Computed values

PbSn2MgO4 (space group I4mm) by LDA (remark: doubtful: the cell and its end members may not have kept one structure) => energy of mixing from Sn3PbO4 and Mg3PbO4 in the I4mm structure 2.134 meV/atom